Simulation summary

Compound, Space group, Case, Theory, Result
Ni3Au2CuSn2, Pm, +1.2% uniaxial strain along [100], r²SCAN+SOC, N(E) within ~0.2 eV of EF 0.535 states/eV per atom
Mg2LaNi, "Cmcm, No. 63", -, revTPSS, N(E) within ~0.2 eV of EF 0.617 states/eV per atom
HgI, "Pm-3m, No. 221", pressure: 0.5 GPa, r²SCAN+D4, N(E) within ~0.2 eV of EF 0.327 states/eV per atom; mean carrier speed at the Fermi energy 8.657 10⁵ m/s; enthalpy relative to the I4/mmm phase 278.2 meV/atom
Ta2Ni7, C2/m, -, r²SCAN, N(E) within ~0.2 eV of EF 0.665 states/eV per atom